Calculated properties

formula, symmetry, method, mean atomic volume [Å3/atom]
trigonal HfMoC, #156, PET-OMAD-S (machine-learned potential), 14
rhombohedral CaCAs2, #166, PET-OMat-S (machine-learned potential), 31